Formula  Symmetry  Functional  Result
Cd2Mn3O8  C2/m  r²SCAN+U  density 5.86 g/cm³; energy above competing phases -42 meV/atom
MnHfF8  P42/mmc  r²SCAN  volume 16 Å³ per atom
Ge2SiP4  Pnnm  r²SCAN+rVV10  net magnetic moment 0.0 μB per atom
L10 NiCu  P4/mmm  PBEsol  formation energy 0.0 eV per atom